KBaCl3 (P3m1); a fit to the RPA's screening (on r2SCAN's bands); range-separation parameter μ: 1.26 Å⁻¹
C1 Mg1 N2 Ti2 (Immm); r2SCAN; net magnetic moment μ: 0.00 μ_B/atom
H3 Rh1 Y1 (Pm3̄m); linear response in PBEsol; electron-phonon coupling constant: 0.53
ordered PtSe₀.₂₅S₀.₇₅ (P4̄2m), temperature: 300; Boltzmann equation in PET-MAD, on a structure that the potential relaxed and DFT didn't; MLIP-BTE fraction of phonon thermal conductivity arising from intermode tunneling at 300 K: 0.0 %; four-phonon scattering rate normalized to the total rate for heat-carrying phonons at 300 K (BTE with MLP force constants): 9 %; thermal-conductivity-weighted median phonon mean free path at 300 K from the BTE with a machine-learning interatomic potential: 149.4 nm